Computed values

Compound & System & Theory & IP [eV] \\
\hline
Pt1 S4 Zr1 & sheet, uniaxially strained in-plane by +1%, normal to a shortest lattice vector & PBE & 6.1 \\